First-principles data

formula & space group & case & method & remark & result \\
\hline
monoclinic HfO$_2$(001) slab confined between the (001) faces of two Ti$_3$AlC electrodes & - & model's only Hf atom bonded to five O in the monoclinic HfO2(001) in a stack & PBEsol on r2SCAN geometries & atoms' shifts narrowly missed their lab check; one small model of the interface; the stack's own moments are left out; the shift's zero is unsure by a few tenths of an eV; the frozen core made Hf's shifts 21% too large in test molecules & initial-state Hf 4f binding-energy shift (relative to the mean line 3 to 5.5 Å from the metal in the monoclinic HfO2(001)) -0.52 eV \\
amorphous In-Ga-Zn oxide (In:Ga:Zn = 4:2:3) & - & O atom (neighbours Ga at 1.83 Å (which has 4 O), Zn at 1.88 Å (4 O), In at 2.02 Å (5 O)), defect-free, quenched sample 2, 1 eV broadening, energy scale calibrated to ZnO's measured peak & r2SCAN with a full core hole & such values missed their lab check; a learned potential made the glass & O K-edge onset energy (σ = 0.25 Mb) 532.00 eV; absorption-weighted mean photon energy ⟨E⟩ at the O K edge from 528 to 548 eV 538.84 eV; O K-edge NEXAFS peak position (1st of 2) 536.3 eV; O K-edge photoabsorption peak location (no. 2 of 2) 545.0 eV \\
atomic H adsorbed on Ni/Si-terminated NiSi(111) precovered with 5.2 H per nm² & - & 1.16 nm² cell & rev-vdW-DF2 & the layer rearranges into a higher form than its reference, and a lower one may exist; the search may have missed a lower arrangement of the layer & nearest surface Si distance from adsorbate H 1.51 angstrom \\
conversion of the ring substituent C(C)(CH) to C(C)$_2$ in adsorbed cyclo[C(C(C)(CH))CHCHC(CH$_2$)CHCH] by O*, with formation of OH*, on Ru(0001) & - & - & optB88-vdW//rev-vdW-DF2 & the same calculation in rev-vdW-DF2 missed its lab check & barrier height from the separately adsorbed reactants 1.63 eV \\
H loss from cyclo[CCCHCHCHCH]* to the surface, giving cyclo[CCCCHCHCH]* + H*, on Rh(211) & - & - & harmonic transition-state theory on optB88-vdW//rev-vdW-DF2 & the same calculation in rev-vdW-DF2 missed its lab check on barriers & log10(k$_f$/s⁻¹) at 200 °C 4.1; log10(k$_f$/s⁻¹) at 300 °C 5.7; log10(k$_f$/s⁻¹) at 400 °C 6.9; log10 of the reverse rate coefficient in s⁻¹ per surface site at 300 °C, for unit coverages of the reacting species 6.1 \\
surface formed by adsorbing HF on bare GaAs(110) at an areal density of 8.9 nm⁻² & - & 1.35 nm² cell & r2SCAN+rVV10 & this method missed its lab check on level shifts & vacuum potential energy step change from the unmodified surface, relative to the deep-slab potential 1.00 eV \\
HfZrO4 & Pc & Al on Hf's site next to a vacancy of O, polar orthorhombic phase, Hf and Zr in alternate (001) planes, charge -1, on the O site with 2 Hf at 2.13 to 2.25 Å and 2 Zr at 2.13 to 2.26 Å, atom: Hf with 6 O at 2.05 to 2.23 Å, 2.1 Å from the defect & DFT (r2SCAN) & the vacancy's electrons may be shared out unevenly & ground-state q$_{Bader}$(Hf) 2.15 e; defect-induced change in the Bader charge on hafnium -0.51 e \\
single Ni adatom on one-layer WS$_2$ & - & unreacted with the surface & r2SCAN+rVV10 & this method missed its lab check & adsorption energy relative to the isolated gas-phase atom (positive = exothermic) 2.99 eV \\
Co/Al(111) (single adatom) & - & - & transition-state theory on r2SCAN+rVV10 & this method missed its lab check on barriers; functionals disagree on its spin; only a scale, as the barrier is under 3 kT & hop frequency per pathway in the easiest direction at 250 °C 2.7e+11 s⁻¹; hop frequency per pathway in the easiest direction at 400 °C 4.9e+11 s⁻¹ \\
an O vacancy with 2 Al in place of 2 Hf beside it near the interface of amorphous HfO2 on amorphous In2O3 & - & 1.0 Å into the amorphous HfO2 from interface 1 & hybrid DFT (HSE06) & one site in one model; shallow levels aren't counted & stable charge state at the VBM of amorphous In$_2$O$_3$ 2 e; stable charge state at the CBM of amorphous In$_2$O$_3$ 0.00 e \\
the reaction C2H5* → C2H4* + H* on Co(0001) & - & - & r2SCAN+rVV10//rev-vdW-DF2 & not checked against measurements & ΔE$_r$ (each adsorbed species calculated separately) -0.27 eV \\
gas-phase reaction Mo(Me-amd)3 + H2 → MoH(Me-amd)2 + HMe-amd & - & Me-amd: N,N'-dimethylacetamidinato & ωB97M(2)//PBE0-D3(BJ) & not checked against measurements & ΔH_298K for the reaction 144.1 kJ/mol \\